First-principles data

With r2SCAN, we obtain for Ba₂Zn₄AlSi₃ (space group P4̄m2, #115) a ħω_p (intraband, unscreened) of 3.75 eV, a minimum unscreened ħω_p over polarizations of 1.31 eV, a lowest plasmon excitation energy of 12.40 eV, a fraction of incident sunlight absorbed by an opaque specimen of 46 %, a visible light transmission (VLT) through a 10 nm film of 21 % and a spectral extent of optical hyperbolicity of 0.00 eV.

Calculations on YbHgSn (space group P6₃mc, #186) with r2SCAN yield a Sn 5s orbital occupancy per atom of 1.4, an occupied Sn 5s band centre relative to E_F of -8.00 eV, a Sn 5p orbital occupancy per atom of 3.2 and an occupied Sn 5p band centre relative to E_F of -2.87 eV.

With r2SCAN+rVV10, we obtain for PdPtTe₃ (space group R3̄, #148) a spectral extent of optical hyperbolicity of 0.00 eV and an avg. Im ε_inter for λ from 800 to 2500 nm of 38.

With r2SCAN, we obtain for Ba2MgGa3Sn4 (space group P-4m2) (remark: metallic, and in good metals electrons carry most of the heat) a B/G ratio of 2.15, a longitudinal sound velocity of 3.50 km/s, a transverse wave speed c_T of 1.88 km/s, an average elastic wave velocity v_m of 2.09 km/s, a T_D of 206 K and a minimum phonon thermal conductivity of 0.44 W/m-K.

With r2SCAN, we obtain for TlAc₂PuO₈ (space group P2/m, #10) a Tl-site V_zz of -80.0 ×10²¹ V/m², a η of the EFG at Tl of 0.19, an Ac-site V_zz of 17.1 ×10²¹ V/m² and a η of the EFG at Ac of 0.57.

Calculations on Mn4Pd5In (space group Pmmm) with r2SCAN yield a mean net atomic charge of Mn from Bader analysis of 0.79 e, a mean net atomic charge of Pd from Bader analysis of -0.74 e and a mean net atomic charge of In from Bader analysis of 0.55 e.

Calculations on TlGe₃Br₇ (space group C2/m, #12) with r2SCAN+rVV10 yield a hull distance of 79 meV atom⁻¹, an E_coh per atom of 2.83 eV per atom, a density ρ of 5.19 g cm⁻³ and a ΔE_f with SOC of -0.549 eV per atom.

With r2SCAN, we obtain for Sc₃Zr₃TiN₈ (space group R3̄m, #166) a spectral reflectance R(λ) at 450 nm of 36 %, a spectral reflectance R(λ) at 550 nm of 27 %, a spectral reflectance R(λ) at 633 nm of 21 % and a spectral reflectance R(λ) at 650 nm of 19 %.

With r2SCAN, we obtain for Ti₂PdAs₂ (space group P6₃/mmc, #194) an average atomic basin volume of titanium from Bader analysis of 11.2 Å^3, an average atomic basin volume of palladium from Bader analysis of 17.2 Å^3 and an average atomic basin volume of arsenic from Bader analysis of 22.3 Å^3.

With r2SCAN, we obtain for PdSb2O6 (space group P-31m) an electron effective mass for density of states calculations of 7.3 m0, an effective density of states in the conduction band at 300 K of 5e+20 cm^-3, an energy offset of the next same-spin conduction band of 0.15 eV, a m_h* of 8.5 m0, a hole density-of-states effective mass of 22 m0 and a VB effective density of states at 300 K of 2.5e+21 cm^-3.

Calculations on Mn₆FePt (space group P4/mmm, #123) with r2SCAN yield a saturation magnetization of 1.02 T and a Fermi-level spin polarization of -35 %.

Calculations on InGaUCl6 (space group P-31c) with r2SCAN+U yield an average atomic basin volume of indium from Bader analysis of 33.2 Å^3, an average atomic basin volume of gallium from Bader analysis of 24.5 Å^3, an average atomic basin volume of uranium from Bader analysis of 19.2 Å^3 and an average atomic basin volume of chlorine from Bader analysis of 35.8 Å^3.

Calculations on BaZnGa (space group C2/m, #12) with r2SCAN yield a volume-normalised absorption cross-section of a small spherical particle in water over 400–700 nm of 16 μm²/μm³ and a volume-normalised absorption cross-section of a small spherical particle in water over 700–1350 nm of 7.6 μm²/μm³.

With r2SCAN, we obtain for MgIn4Sn5 (space group P4/mmm) a density of states at the Fermi level with spin-orbit coupling of 0.47 per eV per atom.

Calculations on Ba₆ZnIn₂ (space group P4₂/mnm, #136) with r2SCAN yield an average volume per atom of 44 A^3/atom.

Calculations on SrCu₉Ge₄ (space group I4/mcm, #140) with r2SCAN yield a real part of the relative permittivity at 633 nm of -8.6 and an optical dielectric constant (imaginary part, 633 nm) of 32.

With r2SCAN, we obtain for the Mössbauer signal from 99Ru nuclei in Cs₂U₃RuO₁₂ (space group R3̄m, #166) a δ(Ru) relative to metallic Ru of -0.21 mm/s, a Ru Mössbauer quadrupole coupling constant e²qQ of 0.65 mm/s, a Ru-site V_zz of 8.42 ×10²¹ V/m² and a η of the EFG at Ru of 0.01.

Calculations on Ba₄SrIr (space group C2/c, #15) with r2SCAN yield a density of states at the Fermi level with spin-orbit coupling of 0.87 per eV per atom.

With r2SCAN, we obtain for Ba₂Cu₂TeSeF₂ (space group P4mm, #99) an E(VB) − E(VB−1) of 0.00 eV.

With r2SCAN, we obtain for Rh₂GeSb (space group P2₁/m, #11) a Ge-site V_zz of 6.64 ×10²¹ V/m², a η of the EFG at Ge of 0.90, an absolute value of the nuclear quadrupole coupling constant of germanium of 31.5 MHz, a highest pure quadrupole resonance frequency of germanium of 4.88 MHz, a Sb-site V_zz of -12.7 ×10²¹ V/m² and a η of the EFG at Sb of 0.98.

Calculations on Na₂Ni₂TeO₆ (space group C2/m, #12) with HSE06 yield a calculated smallest direct band-gap energy E_g,dir of 4.07 eV and a calculated E_gap with SO coupling of 4.07 eV.

With r2SCAN+U+rVV10 shifted to the HSE06 gap, we obtain for Cs₃TiBr₆ (space group C2/c, #15) a principal refractive index at 589 nm (axis inclined 35° to c) of 1.76, a 589 nm refractive index along an indicatrix axis inclined at 35° to a of 1.77 and an index of refraction along b at a wavelength of 589 nm of 1.78.

With HSE06, we obtain for ordered Cs₀.₅K₀.₅C (space group Pnma, #62) a calculated smallest direct band-gap energy E_g,dir of 4.76 eV and a calculated E_gap with SO coupling of 4.74 eV.

With r2SCAN, we obtain for Zr2Nb3Ru (space group P63/mmc) a CIELAB lightness L* of 82, an a* of 3, a b* value of 6 and a metric chroma C*_ab of 7.